Simulation summary

Calculations on Al(CH3)I2 adsorbed on Al/Cu-terminated θ-CuAl2(101) with rev-vdW-DF2 (remark: some starts fell apart, so it may be short-lived) yield a minimum adsorbate–surface Al–Cu distance of 2.37 Å, a shortest Al_ads–Al_surf distance of 3.10 Å, a minimum adsorbate–surface I–Al distance of 2.72 Å, an Al–C bond distance in the adsorbate of 1.96 Å, a C–H bond distance in the adsorbate of 1.10 Å and a d_max(Al-I) within the adsorbate of 2.83 Å.